Computed values

r²SCAN run on cubic PdSbSe (P2₁3, no. 198) finished: nearest neighbours (Sb–Se) = 2.65 Å, nearest neighbours (Pd–Se) = 2.66 Å